Nb substituting for one Cu atom at a depth of 3.6 Å in Cu(100) by rev-vdW-DF2 -> height of Nb above the clean surface's top atoms -3.52 Å, displacement of Nb from the lattice site 0.04 Å, distance from Nb to the nearest Cu 2.59 Å, Bader charge of Nb 0.96 e, largest displacement of a host atom 0.16 Å
Nb substituting for one Al atom in the top layer of Al/Ru-terminated RuAl(110) by rev-vdW-DF2 -> height of Nb above the clean surface's top atoms 0.04 Å, displacement of Nb from the lattice site 0.04 Å, distance from Nb to the nearest Ru 2.60 Å, distance from Nb to the nearest Al 3.02 Å, Bader charge of Nb 1.01 e, largest displacement of a host atom 0.08 Å
Nb in place of one Al atom in the top plane of the Al/Ni-terminated NiAl(110) surface by rev-vdW-DF2 -> height of Nb above the clean surface's top atoms 0.08 Å, displacement of Nb from the lattice site 0.08 Å, distance from Nb to the nearest Ni 2.53 Å, distance from Nb to the nearest Al 2.90 Å, Bader charge of Nb 0.89 e, largest displacement of a host atom 0.09 Å